Computed values

wurtzite AlN in P63mc, Sc on Al's site next to Zr on Al's site, charge 0, spin 1/2, about C1 symmetry, nucleus: N with 3 Al at 1.86 to 1.89 Å and 1 Zr at 2.12 Å, 2.12 Å from the atom with the most spin / hybrid DFT (HSE06) / principal component of A(¹⁴N) with the smallest absolute value: 8.47 MHz / ¹⁴N principal hyperfine coupling constant (middle by magnitude): 8.59 MHz / largest-magnitude principal value of the ¹⁴N hyperfine tensor: 13.7 MHz / core spin-polarisation contribution to the ¹⁴N Fermi contact term: -1.29 MHz